Computed values

- pristine Ir(111), surface Ir atom (bonded to 9 Ir, and to C of the adsorbate; 0.1 Å above the adsorbate-free surface's top heavy atom; one of 2 alike) beside intact adsorbed CoCp2, at a coverage of 0.98/nm²: RPBE ΔSCF on r2SCAN+rVV10 geometries (remark: its lab check passed, but had no case like this; partly dissociated, with a bond stretched by over 18%; may be in another magnetic state) core-level Ir 4f7/2 binding energy (from the Fermi level, calibrated to one measured line) 60.45 eV, core-level Ir 4f7/2 binding-energy shift (relative to the substrate's own line) -0.36 eV
- β-Si3N4(0001) surface with 6.0 NH2 and 6.0 NH groups per nm², N atom (in C4H13N2Si; bonded to H, C and Si; donating an H bond to N) of the adsorbed product of the step N-SiH2(NHtBu)* + NH2 → N-SiH(NH2)(NHtBu)* + H (earlier: SiH2(NHtBu)2 binds at N-H and loses NHtBu as tBuNH2), at a coverage of 0.67/nm²: r2SCAN+rVV10 (remark: the product may have lower forms) bond length N-H 1.02 Å, bond length N-C 1.47 Å, bond length N-Si 1.72 Å, hydrogen-bond length from H to its acceptor (donated to N) 2.19 Å, height above the adsorbate-free surface's top heavy atom 1.9 Å
- SiO2 on the polar faces of GaN, N atom (bonded to 4 Ga at 1.96 to 2.00 Å; 2.9 Å from the defect's centre; 1.6 Å into the GaN from the interface at the Ga face (0001) of GaN) at an N vacancy (charge -1; 3.9 Å into the GaN from the interface at the Ga face (0001) of GaN) in a stack: PBEsol ΔSCF on HSE06 geometries (remark: atoms' shifts narrowly missed their lab check; one small model of the interface) core-level N 1s binding-energy shift (relative to the mean line inside the GaN without the defect) -0.57 eV, initial-state part of the N 1s shift (relative to the mean line inside the GaN without the defect) -0.51 eV, final-state (screening) part of the N 1s shift (relative to the mean line inside the GaN without the defect) -0.06 eV
- initially bare Al(111), then modified (added Cl: 14.5 per nm²), recoil ejection of Al2Cl6 from the surface, kick along the outward normal to the group Al2Cl6 as a whole, which has 1 Al-Cl bond to the surface and whose Al lies 1.21 Å below the highest atom, 0.83 nm² cell at 0 K: r2SCAN length of its Al-Cl bond to the surface (before the kick) 2.21 Å, mean Al-Cl bond length within the group (before the kick) 2.15 Å, total Bader charge of the group (before the kick) -0.07 e, Bader charge of the kicked Al (before the kick) 2.37 e, mean Bader charge of the Cl bonded to it (before the kick) -0.87 e
- Nb2N (niobium nitride) (P-31m), one excess Si atom, occupying a N site after displacing its N atom: r2SCAN Bader charge of Si -1.20 e, magnetic moment of Si 0 μB, relaxation volume 17.4 Å³, shortest Si-Nb distance 2.35 Å
- H interstitial in amorphous SnO2, sample mean: HSE06 (relaxed in HSE06) + transition-state theory with r2SCAN prefactors (remark: a learned potential made the glass; the activation energy is too high, to judge by measurements on In-Ga-Zn oxides) activation energy of the defect's diffusivity (charge +1, 100 to 400 °C) 1.26 eV
- subsurface interstitial O under the ferromagnetic Ni(111) surface, the most weakly bound atom of an adsorbed layer of 4.2 O atoms/nm² (2 per cell), with the others left on the surface, most stable site up to 2.15 Å deep: rev-vdW-DF2 largest displacement of a host atom (in the cell, from all its O atoms together) 0.27 Å, strain energy of the host lattice (in the cell, from all its O atoms together) 0.95 eV
- NbBr5 on Si-terminated NbSi2(10-12) with 5.2 I atoms per nm² preadsorbed, cell cross-section 1.53 nm^2: rev-vdW-DF2 (remark: this method missed its lab check on clean surfaces; an adsorbed state may be short-lived) adsorption energy (negative if bound) -0.89 eV
- polar o-phase Hf0.5Zr0.5O2 (Pca21, No. 29) with anion-site fractions of 1.56% N and 1.56% F, fully relaxed at zero stress, one Hf16Zr16O62NF special quasirandom structure, uniform switching path that exchanges the polar and spacer layers: LDA (remark: not checked against measurements) energy of the reversed state relative to the start, with the dopants left in place 26.8 meV per formula unit, spontaneous polarization (half the charge switched along c) 55.7 μC/cm²
- an Al vacancy near the interface of pseudomorphic Al0.5Ga0.5N on GaN(0001), 4.1 Å into the Al0.5Ga0.5N from interface 1, the Ga face, (0001), of GaN against Al0.5Ga0.5N, at a site bonded to 4 N: HISS (remark: one site in one model; the same calculation in HSE06 missed its lab check) effective correlation energy U (charge -1) 0.56 eV, effective correlation energy U (charge -2) 0.34 eV
- an O vacancy near the interface of Al2O3 on In-terminated InP(001), 0.1 Å into the amorphous Al2O3 from interface 1, the upper cation-terminated (001) face of InP against Al2O3: HSE06 (remark: one site in one model; a metastable level; includes a wider rearrangement of the stack; this method missed its lab check) transition level above valence band of InP (+1/0) 0.22 eV
- amorphous ternary oxide containing indium and zinc in a mole ratio of 2 to 1, O atom (bonded to 4 In; 3.90 Å from the defect) at an O vacancy holding one H (charge +1; as H on metal; the missing O was bonded to 3 In; nearest metals In at 2.1 Å, In at 2.2 Å, In at 2.5 Å, Zn at 3.1 Å and Zn at 3.1 Å): r2SCAN (remark: such values missed their lab check; a learned potential made the glass; the sign means little, as η is near 1) quadrupole coupling C_Q of ¹⁷O 1.99 MHz, field-gradient asymmetry η 0.93